First-principles data

With PBE0-D3(BJ)/SMD//B3LYP-D4 with no outer waters, we obtain for the reaction [GeF₅(OH)]²⁻ + HF ⇌ [GeF₆]²⁻ + H₂O in aqueous solution (remark: not checked against measurements, and ωB97M-V/SMD's mean absolute error on binding constants is 8.1 log units) a log K_eq at 25 °C of 8.4.
Calculations on P42/nmc HfO₂ with 75 cation% Zr layered plane by plane into adjacent cation planes normal to the polar phase's b-axis (unstrained Zr₂₄Hf₈O₆₄ supercell) with r²SCAN (remark: not checked against measurements) yield an ε_∞ (mean) of 4.99.
Calculations on free-standing monolayer h-BN hosting In at one B site beside one missing N atom with dielectric-dependent range-separated hybrid r2SCAN (remark: such values missed their lab check) yield a (1+/0) charge transition level above the VBM of 2.73 eV, an absolute (+1/0) transition level (vacuum level = 0) of -5.12 eV, a (0/1−) charge transition level above the VBM of 4.78 eV and an absolute (0/-1) transition level (vacuum level = 0) of -3.07 eV.
Calculations on C2/m β-Ga₂O₃ as a free-standing (-201) film of 6 cation layers (orientation referred to a 12.2 Å × 3.0 Å × 5.8 Å cell, 2×1 periodic cell, after adsorption of 1 NH₃ per 45 Å² on each face) with r2SCAN on r2SCAN+rVV10 geometries (remark: not checked against measurements; sensitive to the arrangement of H) yield an absolute vacuum-level difference between the two surfaces of 0.04 eV.